First-principles data

α-quartz beryllium difluoride (P3_121); SevenNet-l3i5 (machine-learned potential); energy of formation: -3.31 eV/atom; vs lab value: formation enthalpy = -1026.8 kJ/mol, or -3.5474 eV/atom (quartz type, 298 K)
NiCu4Al2 (R3m); PET-OMat-S (machine-learned potential); energy of formation: -0.09 eV/atom
Bi2InSb3S9, freestanding sheet; PET-MAD-S 1.6 (machine-learned potential); energy of formation: -0.39 eV/atom
In2CO (R-3m); DFT-PBE; energy of formation: 0.14 eV/atom
TaSbO5 (I4mm); SCAN (remark: doubtful: it includes the strain energy of another functional's geometry); energy of formation: -2.06 eV/atom
GaAlN2 (P3m1); DFT (LDA) (remark: doubtful: it includes the strain energy of another functional's geometry); energy of formation: -1.19 eV/atom
Bi3InSeTe5 (Cm); PET-OMAD-S (machine-learned potential); energy of formation: -0.25 eV/atom
HfVO4 (R-3m); DFT-PBEsol; energy of formation: -2.74 eV/atom
TiPtSi2 (Pmn21); DFT-PBE (remark: doubtful: it includes the strain energy of another functional's geometry); energy of formation: -0.54 eV/atom
MnFeCoNi (Pmmm); DFT-PBEsol (remark: doubtful: it includes the strain energy of another functional's geometry); energy of formation: 0.05 eV/atom
RuIr3Si8 (C2/m); rSCAN (remark: doubtful: it includes the strain energy of another functional's geometry); energy of formation: -0.43 eV/atom
TiSi5C5Sn (P3m1); rev-vdW-DF2; energy of formation: -0.09 eV/atom